First-principles data

When the reaction O-Cu(hfac)* + H2O → O-Cu(OH)* + Hhfac (co-reactant's ligand exchange; following O-H* + Cu(hfac)2 → O-Cu(hfac)* + Hhfac; the grafted Cu is bonded to one O of the surface) on α-cristobalite SiO2(101) with 4.9 single silanols per nm² (1.63 nm² cell) is calculated with r²SCAN+rVV10, the q_Bader of the reacting Cu atom at the TS is 1.25 e.
When the aqueous cleavage of the Si-O bond of Si((CH2)3NH2)(OH)2-OSiH3 (a cluster model of a low-k film or a silane's monolayer) by H3PO4 (3 further explicit waters, etchant at 1 mol/L, associative path) is calculated with ωB97M-V/SMD//B3LYP-D4 (remark: this method missed its lab check), the in vacuo electronic energy contribution to the free energy of activation at 25 °C is 69.4 kJ mol⁻¹, the continuum solvation correction ΔΔG_solv to the free-energy barrier at 25 °C is -10.8 kJ mol⁻¹, the ZPE correction to the activation free energy at 25 °C is -9.8 kJ mol⁻¹, the thermal enthalpy contribution to the Gibbs free energy of activation at 25 °C is -2.3 kJ mol⁻¹ and the −TΔ‡S (25 °C) is 7.9 kJ mol⁻¹.
We ran r²SCAN on an O atom (bonded to 3 In; 3.25 Å from the defect) at an O vacancy with one H 4.2 Å away (charge -1; as H on metal; the missing O was bonded to 1 In and 2 Ga; the metals nearest to the vacant site are Zn at 1.7 Å, In at 1.8 Å, In at 2.3 Å, In at 2.4 Å and Ga at 3.5 Å) in In-Ga-Zn oxide (amorphous, 4:1:1 metal atomic ratio) (remark: such values missed their lab check; a learned potential made the glass; metals trap two of the electrons, and in HSE06 such forms are almost never as stable as charge +1) and found that its ¹⁷O C_Q is 5.23 MHz and its EFG tensor asymmetry is 0.38.
We ran r²SCAN on iridium diffusion via vacancies in NiSi [Pnma] (initial Ir substitution on the Si sublattice with an Si vacancy, most stable pair places Ir on a Ni site, setting b < a < c) (remark: not checked against measurements; activation energies built on it missed their lab check) and found that its energy barrier for migration parallel to [010] is 1.65 eV, its upper estimate of the hopping barrier for two-dimensional migration within the (100) plane is 1.76 eV, its E_m (3D), upper bound is 2.08 eV and its energy of the highest solute–vacancy exchange transition state above the lowest-energy solute–vacancy pair is 1.65 eV.
When Ba-doped m-ZrO₂ (P21/c), 6.25 cat% Ba, with 3.12% compensating O vacancies (coherent with the (001) plane of the polar phase at -2% biaxial strain, in its own most stable orientation, one SQS supercell (Zr₃₀Ba₂O₆₂)) is calculated with r²SCAN+rVV10 (remark: not checked against measurements), the relative energy with respect to the ferroelectric Pca2_1 film is -5.6 meV per formula unit.
We ran rev-vdW-DF2 on SiHCl₃ adsorbate on CoSi₂(111) (Si termination) precovered with acetylacetonate at 3.4 nm⁻² (1.49 nm² cell, acac: acetylacetonate) (remark: this method missed its lab check on clean surfaces; the layer rearranges into a lower form than its reference; the layer has a lower arrangement that the search missed; the clean surface's cell may differ in width) and found that its ΔE_ads relative to the clean surface (positive = weaker adsorption) is 0.07 eV.
We ran r²SCAN+rVV10 on the etch step (*Ge)Ge(OH)3 + H2O(g) → *GeH + Ge(OH)4(g) (H2O breaking the last Ge-Ge back bond) on slab of Ge(111) whose top-layer atoms are each capped with one H (1.25 nm² surface cell) and found that its length of the newly formed Ge–H bond in the product is 1.54 Å.
We ran RPBE//r²SCAN+rVV10 on the reaction O-H* + Ni(iPr-amd)2 → O-Ni(iPr-amd)* + HiPr-amd (first ligand exchange; iPr-amd = N,N'-diisopropylacetamidinato) on hydroxyl-covered α-Al₂O₃(0001) surface bearing 15.3 bridging OH groups nm⁻² (1.37 nm² surface cell) (remark: r2SCAN+rVV10 missed its lab check on barriers; a higher saddle may lie on the way; a spin crossing wasn't calculated; the path ends above the lowest product, and the step's own rise may be far lower) and found that its E_a,overall incl. desorption (largest energy increase from any state to a later one) is 2.71 eV.